DFT results

AlN(10-10) with one NH2 on each surface Al atom and one H on each surface N atom, C atom (in C2H3O2, which has no bond to the surface; bonded to 3 H and C) of reacted acetic acid (split into C2H3O2 (with no bond to the surface) and H (on N)), adsorbate coverage of 1.08 per nm² by r²SCAN ΔSCF on r²SCAN+rVV10 geometries (remark: not checked against measurements; other products may be lower) -> chemical shift ΔE_b of the carbon 1s binding energy relative to carbon bonded to 3 hydrogen atoms and to carbon in AcOH vapour -2.43 eV, ΔBE_initial-state(C 1s) vs. C bonded to 3 H and C in AcOH(g) -1.19 eV, final-state contribution to the C 1s core-level shift relative to C bonded to 3 H and C in gas-phase AcOH -1.24 eV
amorphous HfO2 with 6.7 OH groups/nm², C atom (in C6H16HfN2; bonded to 3 H and C; one of 2 alike) of the adsorbed product of the step O-H* + O-Hf(NEtMe)3* → (O)2Hf(NEtMe)2* + HNEtMe (earlier: Hf(NEtMe)4 binds at O-H and loses NEtMe as HNEtMe), adsorbate coverage of 0.84 per nm² by PBEsol ΔSCF on r²SCAN+rVV10 geometries (remark: not checked against measurements; one small patch, and a learned potential made the glass; the product may have lower forms) -> carbon 1s core-electron binding energy shift (ΔCEBE) from the C site with 3 H and one C as bonded neighbours in an isolated TEMAH molecule -0.85 eV
amorphous SiO2 with 4.1 OH groups/nm², C atom (in C4H11OSi; bonded to 3 H and Si; one of 2 alike) of the adsorbed product of the step O-H* + SiMe3(OEt) → O-SiMe2(OEt)* + CH4, adsorbate coverage of 0.69 per nm² by r²SCAN ΔSCF on r²SCAN+rVV10 geometries (remark: not checked against measurements; one small patch, and a learned potential made the glass; the surface is metastable, as it has a lower form; the product may have lower forms) -> core-level C 1s binding-energy shift (relative to C bonded to 3 H and Si in gaseous SiMe3(OEt)) 0.08 eV
clean (-111)-oriented monoclinic ZrO2 surface, C atom (bonded to N and 3 C; one of 2 alike) of intact adsorbed SiH2(NHtBu)2, adsorbate coverage of 0.75 per nm² by PBEsol ΔSCF on r²SCAN+rVV10 geometries (remark: not checked against measurements) -> core-level C 1s binding-energy shift (relative to C bonded to N and 3 C in gaseous SiH2(NHtBu)2) -0.40 eV
pristine Ir(111), C atom (in CO; bonded to O, and to Ir of the surface; one of 2 alike) of reacted dicobalt hexacarbonyl tert-butylacetylene (split into C10H9Co2O4 (on Ir), 2 × CO (on Ir) and H (on Ir)), adsorbate coverage of 0.63 per nm² by PBEsol ΔSCF on r²SCAN+rVV10 geometries (remark: not checked against measurements; other products may be lower) -> core-level C 1s binding-energy shift (relative to C bonded to O and Co in gaseous CCTBA, a mean over 6 such atoms, after adding the adsorbate-free surface's work function) -1.30 eV
TaN(100) (cubic, clean, distorted), C atom (bonded to O and Co; one of 2 alike) of intact adsorbed dicobalt hexacarbonyl tert-butylacetylene, adsorbate coverage of 0.65 per nm² by PBEsol ΔSCF on r²SCAN+rVV10 geometries (remark: not checked against measurements; the thin slab distorts; the surface is metastable, as it has a lower form; a lower magnetic state wasn't used; partly dissociated, with a bond stretched by over 18%; the slab is probably too thin, so it may be 0.4 eV off) -> core-level C 1s binding-energy shift (relative to C bonded to O and Co in gaseous CCTBA, a mean over 6 such atoms, after adding the adsorbate-free surface's work function) -3.62 eV
hydroxyl-terminated α-Al2O3(0001) at a bridging OH coverage of 15.3 nm⁻², C atom (in C4H10AlO4; bonded to 3 H and C; one of 2 alike) of the adsorbed product of the step O-AlMe(OiPr)* + O3 → O-Al(OiPr)(OOOMe)* (earlier: AlMe2(OiPr) monomer binds at O-H and loses Me as CH4), adsorbate coverage of 0.73 per nm² by HSE06 ΔSCF on r²SCAN+rVV10 geometries (remark: not checked against measurements; the product may have lower forms) -> C 1s ΔBE relative to C bound to 3 H and C in gas-phase DMAI -1.31 eV
Si0.5Ge0.5(100)-(2×1), with one H on each dimer atom, C atom (in C4H12NSi; bonded to 2 H, N and C; one of 2 alike) of the adsorbed product of the step Si-H* + SiH2(NEt2)2 → Si-SiH2(NEt2)* + HNEt2, coverage 0.82 per nm² by HSE06 ΔSCF on r²SCAN+rVV10 geometries (remark: not checked against measurements; one random arrangement of the alloy; the product may have lower forms) -> ΔBE C 1s vs. C bonded to 2 H, N and C in SiH2(NEt2)2(g) -0.69 eV
SiO2 layer on the 4H-SiC(1-100) surface, added C atom (bonded to 3 C at 1.41 to 1.55 Å; 0.9 Å into the 4H-SiC from the interface) at interstitial C (charge 0; 0.9 Å into the 4H-SiC from the interface) in a stack by HSE06 ΔSCF (remark: atoms' shifts narrowly missed their lab check; one small model of the interface; includes a wider rearrangement of the stack; atoms move off their sites) -> C 1s XPS peak shift toward higher binding energy relative to the mean line inside defect-free 4H-SiC 2.46 eV